Simulation summary

At the r2SCAN+SOC level, a substitutional C impurity at the B site in MgRh2PtB (space group P4/mmm) (substituted fraction x = 1/8) (remark: doubtful: it includes the strain energy of another functional's geometry) shows a ΔE_sub of 1.03 eV.

According to HSE06, the MgVO3 (110) surface (space group Cmcm) (14.0 Å thick) has a maximum local spin moment of 0.784 μB.

At the HSE06 level, the LaPb (001) surface (space group I41/amd) (5.5 Å thick) (remark: doubtful) shows a work function φ of 2.66 eV.

According to r²SCAN, the ordered CdSe0.5Te0.5 (010) surface (space group Cm) (8.9 Å thick) has a surface energy σ of 0.25 J m-2.

According to r²SCAN, Sn substituting for In in Pd2InSb (space group P-6m2) (1 in 8) has a length of lattice vector a of 4.105 Å, a lattice constant c of 5.547 Å, a doped-site bond distance d_avg, averaged over the 6 nearest neighbours of 2.732 Å and a ΔV/V (per-atom volumes) of 0.077 %.

At the HSE06 level, the (100) surface of BaAgSi (space group Immm) (4.5 Å film) (remark: doubtful: it includes the strain energy of another functional's geometry) shows a surface energy σ of 0.65 J m-2.

According to LDA, Co4Ga (space group I4/m) has a net magnetic moment μ of 0.94 Bohr magnetons per atom.

At the r²SCAN level, a substitutional Au impurity at the Zr site (12-fold site) in Zr5Te4 (space group I4/m) (substituted fraction x = 1/15) shows a length of lattice vector a of 10.87 Å, a lattice constant c of 3.824 Å, a doped-site bond distance d_avg, averaged over the 12 nearest neighbours of 3.142 Å and a ΔV/V (per-atom volumes) of -1.306 %.